{"formula": "CdZnS2(11-20) surface", "sg": "R3m, rhombohedral", "case": "thickness t = 4.0 Å", "xc": "DFT-PBE", "ionisation energy [eV]": 6.09}